Calculated properties

We ran r²SCAN on the Nb$_2$Au$_3$ (110) surface (I4/mmm) (4.1 Å film) and found that its surface energy is 1.68 J/m^2.

When platinum replacing nickel in CoNiAl$_6$ (P$\bar{6}$m2) (1 in 4) is calculated with LDA (remark: doubtful: it includes the strain energy of another functional's geometry), the substitution energy E$_{sub}$ is -0.81 eV.